First-principles data

crystal  symmetry  theory  result
La$_{9}$BiP$_{6}$S$_{2}$  No. 10  DFT (r2SCAN)  density 5.58 g/cm³; energy above competing phases 23 meV/atom; cohesive energy 5.48 eV/atom; states at Fermi level 0.24 per eV per atom
Sr$_{2}$MgH$_{4}$F$_{2}$  No. 139  DFT (r2SCAN)  density 3.16 g/cm³; energy above competing phases 143 meV/atom; cohesive energy 3.42 eV/atom